HSE06@PBE predicts that the lanthanum aluminum tantalum sulfide LaAlTa2S8 (Cm) has a calculated smallest direct gap of 1.955 eV.
PET-OMat-S+D3(BJ) (machine-learned potential) predicts that the sodium indium selenide NaInSe2 (R-3m) (-1.2% uniaxial strain along [1-100]) (remark: without LO-TO splitting) has a highest zone-center phonon frequency of 207 cm⁻¹.
revPBE predicts that CuAu-ordered InGaSb2 (P-4m2) has a bulk modulus of 37 GPa.
EAM (force field) gives Fe2Co3Pt3 (P-4m2) (+0.8% biaxial strain in the (001) plane) an energy relative to the unstrained cell of 0.606 meV/atom and a mean in-plane stress, positive in tension of 0.956 GPa.
DFT-PBEsol gives chalcopyrite copper gallium selenide a lattice constant a of 5.590 Å, a lattice constant c of 11.12 Å, a density of 5.568 g/cm³, a mean distance to the nearest neighbour of 2.402 Å, a shortest distance from Ga to its first shell of neighbours of 2.445 Å and a longest distance from Ga to its first shell of neighbours of 2.445 Å. Experimentally, CuGaSe2 (I-42d) has a = 5.614, c = 11.03 Å (chalcopyrite, 298 K) and a density of 5.56 g/cm³ (chalcopyrite).
DFT-PBEsol gives Al3P2As (Pmm2) (+3.6% shear strain between [001] and [100]) a hole mass (harmonic mean over directions) of 0.300 m_e.
PET-OMat-S (machine-learned potential) predicts that LuCoTeSe (P3m1) (remark: doubtful: it relaxed to a cell whose proportions differ from the given one's by over 8%) has a volume of 23.1 Å³ per atom.
PBEsol+D3(BJ) gives CuAlCl4 (P-42c) a hole mass (harmonic mean over directions) of 2.492 m_e.